- orthorhombic CoHf2N (space group Cmcm), -2.4% uniaxial strain along [010], other dimensions held: DFT (r2SCAN) softest optical mode frequency at q = 0 (negative if unstable) 37.74 1/cm
- full-Heusler AlFe2Nb, -1% biaxial strain in the (110) plane: DFT (r2SCAN) softest optical mode frequency at q = 0 (negative if unstable) 248.7 1/cm